{"formula": "ZnAu2Al", "sg": "P6_3/mmc", "xc": "PET-OMat-S (machine-learned potential)", "shear modulus (VRH average) [GPa]": 23.15, "modulus of elasticity (Hill average) [GPa]": 64.83, "elastic modulus C11 [GPa]": 163.0, "elastic modulus C12 [GPa]": 85.06, "elastic modulus C13 [GPa]": 90.63, "elastic modulus C33 [GPa]": 123.8}
{"formula": "FeCo2AlC", "sg": "P4/mmm", "xc": "DFT-HSE06", "calculated band gap [eV]": 0.0}
{"formula": "Cu2ZnI2Cl2", "sg": "Cmm2", "xc": "DD-r2SCANH+SOC", "calculated band gap [eV]": 3.8}
{"formula": "V3B4", "sg": "Immm", "case": "+2% uniaxial strain along [100]", "xc": "DFT-HSE06", "calculated band gap [eV]": 0.0}
{"formula": "Ba2N2Br", "sg": "C2/c", "xc": "DFT-HSE06", "remark": "without LO-TO splitting", "ω_max(Γ) [cm^-1]": 1335}
{"formula": "Pt2CuZn5", "sg": "I4/mmm", "xc": "DFT-r2SCAN", "near-Fermi-level density of states (DOS, window half-width ≈ 0.2 eV) [states/eV per atom]": 0.298}
{"formula": "C5N4", "sg": "R3c", "case": "at 2 GPa", "xc": "PBEsol+D3(BJ)", "volume [Å3/atom]": 12}
{"formula": "ZrTaTi2Si4", "sg": "Pm", "xc": "HISS", "calculated band gap [eV]": 0.0}